Computed values

Task: estimate the r²SCAN result for TaAl3 in #139.
Answer: volume 16 Å³/atom

Task: estimate the r2SCAN+U result for CsPu2Cl6 in #12.
Answer: volume 39 Å³/atom

Task: estimate the r2SCAN+rVV10 result for Ba2Ca2BiAsO in #107.
Answer: volume 29 Å³/atom

Task: estimate the r2SCAN+rVV10 shifted to the HSE06 gap result for C4H12CuN2O6 in #15.
Answer: onset of direct absorption at 1 per μm 4.25 eV, calculated onset above band gap 0.03 eV, onset of direct absorption at 10 per μm 5.96 eV, direct absorption at 589 nm 0.00 per μm and efficiency of an ideal solar cell 0.5 μm thick by direct absorption 0.0 %

Task: estimate the HSE result for LiV2F6 in #136.
Answer: calculated gap of one spin 9.59 eV

Q: What does r²SCAN give for MnNiCuAl in #216?
A: The nearest neighbours (Mn–Cu) is 2.53 Å, the nearest neighbours (Mn–Ni) is 2.53 Å and the nearest neighbours (Ni–Al) is 2.53 Å.

Task: estimate the r2SCAN shifted to the HSE06 gap result for In2PaNbO8 in #65.
Answer: refractive index at 589 nm (along a) 2.21, refractive index at 589 nm (along b) 2.02 and refractive index at 589 nm (along c) 2.25

Q: What does r²SCAN give for La2H5 in #141?
A: The absorption of a small sphere in water (400 to 700 nm) is 9.3 μm²/μm³ and the absorption of a small sphere in water (700 to 1350 nm) is 9.2 μm²/μm³.